GaAlSbAs (Pm), 3 + 3 superlattice by GGA-PBE -> average volume per atom 26.8 Å³/atom
GeSe2 (P-3m1) by PBE+D3(BJ) -> average volume per atom 22.3 Å³/atom
HfZrS2Se2 (P3m1), 1 + 1 superlattice by PBE+D3(BJ) -> average volume per atom 23.0 Å³/atom
AgAlSeS (I212121), 1 + 1 superlattice by PET-OMAD-S (machine-learned potential) -> average volume per atom 22.3 Å³/atom
CoNi2Cu3 (P3m1) by GGA-PBEsol -> average volume per atom 10.8 Å³/atom
LaCeCu2Sn2 (P-3m1), 1 + 1 superlattice by GGA-PBEsol -> average volume per atom 23.1 Å³/atom
CaCoO2 (P4/mmm) by BLYP -> average volume per atom 12.3 Å³/atom
AgCuIn2S4 (I-4) by AM05 -> average volume per atom 22.8 Å³/atom